Computed values

PET-OMat-S (machine-learned potential) gives a neutral Si vacancy in Si (space group Ia-3) (32-atom cell, from the pure elements) a defect formation energy of 2.00 eV. Experimentally, Si (Fd-3m) has a vacancy formation energy of 4 eV (high-purity bulk, annealed in hydrogen).

SevenNet-l3i5 (machine-learned potential) predicts that Zr_Na[0] (site 2 of 2) in Na3ZrF8 (space group Cmcm, no. 63) (24-atom cell, μi = μi(pure element)) has a defect formation energy of -7.16 eV.

r²SCAN gives the (11-20) In2NAs surface (space group R3m, no. 160) (film thickness 3.9 Å) a calculated band gap of 1.62 eV.

PET-OMat-S+D3(BJ) (machine-learned potential) gives Zn_Li in γ-LiAlO2 (1 out of 8) an energy of substitution of 3.79 eV.